{"compound": "low-density amorphous InGaZnO4 (5.53 g/cm³)", "system": "H atom (of a hydroxyl; nearest O at 0.976 and 2.65 Å; its O has Ga at 2.01 Å (which has 5 O), Zn at 2.02 Å (5 O), Ga at 2.21 Å (5 O); H at 1.83 Å) at two interstitial H from a split H2 (charge 0; as one H on metal and a hydroxyl; the metals nearest to either H are Zn at 1.6 Å, Ga at 2.4 Å, Zn at 2.5 Å, Ga at 2.6 Å and Zn at 2.7 Å)", "method": "HSE06 on r²SCAN geometries", "remark": "such values missed their lab check, which had only other elements; a learned potential made the glass", "²H quadrupole coupling constant C_Q [MHz]": 0.269, "ηQ": 0.02}